First-principles data

Crystal  Space group  System  Method  Remark  Quadrupole coupling eQVzz/h of ¹⁴N [MHz]  Net spin on the atom (in its Voronoi cell) [electrons]
wurtzite AlN  P63mc  Hf on Al's site next to interstitial H, charge +1, spin 1/2, about Cs symmetry, nucleus: N with 4 Al at 1.90 to 1.92 Å and 1 H at 2.05 Å, 2.05 Å from the atom with the most spin, mean of 2 alike  r²SCAN on HSE06 geometries  this charge is never the stable one  0.40  0.086